DFT results

[r2SCAN] CrZn8 [I4/mmm]: resistivity–mean free path product along the worst axis = 12.3 ×10⁻¹⁶ Ω m², spin polarization of the current = 12 %
[r2SCAN] LaIrZn2 [Cmcm]: elastic stiffness C44 = 28.3 GPa, elastic stiffness C55 = 61.2 GPa, elastic stiffness C66 = 13.2 GPa
[r2SCAN] Sc6Ge2AsS3 [C2/m]: modulus of rigidity = 60.4 GPa, Young's modulus E = 148 GPa, ν = 0.22, ρ = 4.18 g/cc, bulk modulus under hydrostatic loading = 89.4 GPa, A_U = 0.31
[r2SCAN] MgNiRh₄In₂ [No. 123]: Ni 3d orbital occupancy per atom = 8.6, barycentre of the filled part of the Ni 3d band referenced to the Fermi energy = -2.36 eV, Rh 4d orbital occupancy per atom = 8.5, barycentre of the filled part of the Rh 4d band referenced to the Fermi energy = -2.28 eV, In 5s orbital occupancy per atom = 1.2, barycentre of the filled part of the In 5s band referenced to the Fermi energy = -6.45 eV
[r²SCAN+rVV10] Cs₃NbPo₄ [No. 217]: asymmetry parameter of the electric field gradient at Po = 0.00
[r²SCAN+rVV10] RbTlIrCl6 [P312]: convex hull distance ΔE_hull = 107 meV/atom, cohesive energy E_c = 3.23 eV atom⁻¹, ρ = 4.13 g/cc, heat of formation with spin-orbit effects included = -1.152 eV atom⁻¹
[r²SCAN+U] CeAc₂CrO₆ [No. 225]: density of electronic states at ε_F = 0.17 per eV per atom
[r2SCAN] Cd2ZnPuO6 [R3]: modulus of rigidity = 38.5 GPa, Young's modulus E = 106 GPa, ν = 0.37, ρ = 8.26 g/cc, bulk modulus under hydrostatic loading = 133 GPa, A_U = 0.27
[r²SCAN+rVV10] CsNiPu₂Se₄ [No. 63]: barycentre of the filled part of the Pu 5f band referenced to the Fermi energy = -0.99 eV, Se 4p orbital occupancy per atom = 4.6, barycentre of the filled part of the Se 4p band referenced to the Fermi energy = -3.30 eV
[r2SCAN] Zr₂Co₃Sn [No. 194]: max. atomic-sphere spin moment m_s = 1.78 Bohr magnetons, altermagnetic stabilisation energy, min E_other − min E_AM = -114 meV per magnetic atom
[r2SCAN] La8RhGe5 [I-4]: J_s = 0.017 T, spin polarization ratio at the Fermi level = 1 %
[r²SCAN+rVV10] C₁₁H₁₁IN₂O₂ [No. 2]: electron effective mass at 15° from the a axis = 3.4 m_e, electron effective mass at 12° from [011̄] = 6.5 m_e, electron effective mass at 18° from [11̄1̄] = 29 m_e
[r²SCAN+rVV10] TlErTe₂ [No. 166]: valence-band hole effective mass within the ab plane = 0.28 m_e, hole effective mass along [001] = 0.15 m_e
[r²SCAN+U] MgZnNiMnTi4O12 [P1]: Néel transition temperature = 3.7 K, mean-field ordering temperature = 5.3 K, Weiss constant θ = -8.2 K, spin-wave bandwidth = 1.5 meV, largest spin-wave velocity = 0.56 km/s, minimum magnon velocity v_min = 0.21 km/s
[r2SCAN] TaVSi [No. 189]: V quadrupolar coupling constant C_Q (absolute value) = 3.16 MHz, maximum vanadium nuclear quadrupole resonance (NQR) frequency = 0.657 MHz
[r²SCAN+rVV10] C₁₈H₈Cl₂CuI₂N₂O₂ [No. 14]: onset of opposite-spin states below the top of the valence band = 0.05 eV, energy of the other spin channel's band edge above the conduction band minimum = 0.14 eV